First-principles data

compound; space group; method; height above the crystal of the lowest other structure that a search finds [meV per atom]
Nb2CBi; P-3m1; a search for other structures (r2SCAN, from learned potentials' guesses); 37